Compound & Space group & Method & Energy of formation [eV/atom] \\
\hline
Ca2Au3In6 & P-62m & DFT (r2SCAN) & -0.49 \\
Mg$_2$Al$_2$Te$_5$ & P$\bar{3}$m1, No. 164 & r2SCAN+rVV10 & -0.73 \\
LiSr$_2$IO$_6$ & C2/m, No. 12 & DFT (r2SCAN) & -2.03 \\
Ba$_2$Cu$_2$Sn & C2/c, No. 15 & DFT (r2SCAN) & -0.29 \\
SrIrAl$_4$Si$_2$ & P4/mmm, No. 123 & DFT (r2SCAN) & -0.61 \\
La$_3$Pd$_2$Ag$_4$ & C2/m, No. 12 & DFT (r2SCAN) & -0.48 \\
Zr$_2$TcPd & Fm$\bar{3}$m, No. 225 & DFT (r2SCAN) & -0.55 \\
Y2Cu2Ag & P4/mbm & DFT (r2SCAN) & -0.24 \\
ordered Rb$_{0.5}$Na$_{1.5}$ZnSn & Pm, No. 6 & DFT (r2SCAN) & -0.18 \\
Ba$_2$Ag$_5$Ga$_5$ & Amm2, No. 38 & DFT (r2SCAN) & -0.30 \\
Sr$_4$CoFeO$_8$ & Cmmm, No. 65 & r2SCAN+U & -2.40 \\
Ni$_7$Pt$_5$ & C2/m, No. 12 & DFT (r2SCAN) & -0.07 \\
PdCu$_5$Zn$_6$ & Cmmm, No. 65 & DFT (r2SCAN) & -0.18 \\
Sc$_2$Nb$_3$C$_4$ & C2/m, No. 12 & DFT (r2SCAN) & -0.74 \\
Sr2PtAu3Zn4 & P-4m2 & DFT (r2SCAN) & -0.59 \\
Ta$_2$GaN & P6$_3$/mmc, No. 194 & DFT (r2SCAN) & -0.71 \\
Sr$_4$AgSn$_3$ & Pmm2, No. 25 & DFT (r2SCAN) & -0.64 \\
Ta$_3$SeIBr$_6$ & P3m1, No. 156 & r2SCAN+rVV10 & -0.99 \\
Sr$_2$Ni$_5$B$_4$ & C2/m, No. 12 & DFT (r2SCAN) & -0.28 \\
Cs$_2$CoRhS$_4$ & Fddd, No. 70 & r2SCAN+rVV10 & -0.81 \\
Ba$_2$Mg$_2$Sb$_3$ & C2/m, No. 12 & r2SCAN+rVV10 & -1.03 \\
Zr$_5$ZnSb$_9$ & P4/n, No. 85 & DFT (r2SCAN) & -0.62 \\
LiLa$_2$Rh$_4$P$_3$ & P$\bar{4}$m2, No. 115 & DFT (r2SCAN) & -1.16 \\
La$_3$GaSb & P2$_1$/m, No. 11 & r2SCAN+rVV10 & -0.90 \\
TiSnTe$_6$ & C2/m, No. 12 & r2SCAN+rVV10 & -0.38 \\
CaCoB14 & Imma & DFT (r2SCAN) & -0.17 \\
Y$_3$Au$_4$Al$_4$ & Immm, No. 71 & DFT (r2SCAN) & -0.84 \\
ThSc2 & R-3m & DFT (r2SCAN) & 0.03 \\
ZrAgIn & P6$_3$/mmc, No. 194 & DFT (r2SCAN) & -0.24 \\
Ca$_3$AgAu$_6$Ge$_4$ & Imm2, No. 44 & DFT (r2SCAN) & -0.51 \\
BaZn$_2$Ga$_3$ & P6/mmm, No. 191 & DFT (r2SCAN) & -0.29 \\
YCu$_2$Ge$_2$ & P4/nmm, No. 129 & DFT (r2SCAN) & -0.50 \\